Calculated properties

Q: What does DFT-PBEsol give for Sn2CSi (R3m, No. 160)?
A: The mean atomic volume is 19.0 Å^3/atom.